| Compound | System | Method | Remark | Result |
|---|---|---|---|---|
| pair of neutral Na and Y atoms in vacuum | lowest electronic state found, head-on collision, by centre-of-mass energy | scalar-relativistic r2SCAN | not checked against measurements | turning-point distance for a collision energy of 1000 eV 0.4807 Å; turning-point distance for a collision energy of 3000 eV 0.3134 Å |
| pair of neutral Co and Hf atoms in vacuum | lowest electronic state found, head-on collision, by centre-of-mass energy | scalar-relativistic LDA | not checked against measurements | turning-point distance for a collision energy of 300 eV 0.835 Å; turning-point distance for a collision energy of 1000 eV 0.635 Å; turning-point distance for a collision energy of 3000 eV 0.4622 Å |
| pair of neutral O and Nb atoms in vacuum | lowest electronic state found, head-on collision, by centre-of-mass energy | scalar-relativistic MP2 | not checked against measurements | turning-point distance for a collision energy of 1000 eV 0.4348 Å |
| pair of neutral F and As atoms in vacuum | lowest electronic state found, head-on collision, by centre-of-mass energy | scalar-relativistic r2SCAN | not checked against measurements | turning-point distance for a collision energy of 1000 eV 0.4192 Å; turning-point distance for a collision energy of 3000 eV 0.2735 Å |
| pair of neutral Mg and Kr atoms in vacuum | lowest electronic state found, head-on collision, by centre-of-mass energy | scalar-relativistic CCSD(T) | not checked against measurements | turning-point distance for a collision energy of 1 eV 2.455 Å; turning-point distance for a collision energy of 3 eV 2.016 Å; turning-point distance for a collision energy of 10 eV 1.634 Å; turning-point distance for a collision energy of 30 eV 1.317 Å; turning-point distance for a collision energy of 100 eV 0.964 Å; turning-point distance for a collision energy of 300 eV 0.708 Å |
| an isolated pair of neutral H and La atoms | lowest electronic state found, head-on collision, by centre-of-mass energy | scalar-relativistic LDA | not checked against measurements | turning-point distance for a collision energy of 1 eV 1.307 Å; turning-point distance for a collision energy of 3 eV 1.215 Å; turning-point distance for a collision energy of 10 eV 1.033 Å; turning-point distance for a collision energy of 30 eV 0.817 Å; turning-point distance for a collision energy of 100 eV 0.571 Å; turning-point distance for a collision energy of 300 eV 0.372 Å |
| pair of neutral F and W atoms in vacuum | lowest electronic state found, head-on collision, by centre-of-mass energy | scalar-relativistic LDA | not checked against measurements | turning-point distance for a collision energy of 300 eV 0.691 Å; turning-point distance for a collision energy of 1000 eV 0.4939 Å; turning-point distance for a collision energy of 3000 eV 0.3378 Å |
| pair of neutral Fe and Hf atoms in vacuum | lowest electronic state found, head-on collision, by centre-of-mass energy | scalar-relativistic PBE0 | not checked against measurements | turning-point distance for a collision energy of 300 eV 0.833 Å; turning-point distance for a collision energy of 1000 eV 0.632 Å; turning-point distance for a collision energy of 3000 eV 0.4583 Å |
| As + As system (two neutral atoms in free space) | lowest electronic state found, head-on collision, by centre-of-mass energy | scalar-relativistic Hartree-Fock | not checked against measurements | turning-point distance for a collision energy of 1000 eV 0.596 Å; turning-point distance for a collision energy of 3000 eV 0.4147 Å |
| pair of neutral B and La atoms in vacuum | lowest electronic state found, head-on collision, by centre-of-mass energy | scalar-relativistic LDA | not checked against measurements | turning-point distance for a collision energy of 1000 eV 0.4128 Å; turning-point distance for a collision energy of 3000 eV 0.2607 Å |
| pair of neutral P and Co atoms in vacuum | lowest electronic state found, head-on collision, by centre-of-mass energy | scalar-relativistic LDA | not checked against measurements | turning-point distance for a collision energy of 1 eV 1.452 Å; turning-point distance for a collision energy of 3 eV 1.398 Å; turning-point distance for a collision energy of 10 eV 1.274 Å; turning-point distance for a collision energy of 30 eV 1.094 Å; turning-point distance for a collision energy of 100 eV 0.870 Å; turning-point distance for a collision energy of 300 eV 0.677 Å |
| pair of neutral Cl and Se atoms in vacuum | lowest electronic state found, head-on collision, by centre-of-mass energy | scalar-relativistic PBE0 | not checked against measurements | turning-point distance for a collision energy of 1 eV 1.674 Å; turning-point distance for a collision energy of 3 eV 1.607 Å; turning-point distance for a collision energy of 10 eV 1.463 Å; turning-point distance for a collision energy of 30 eV 1.271 Å; turning-point distance for a collision energy of 100 eV 1.009 Å; turning-point distance for a collision energy of 300 eV 0.748 Å |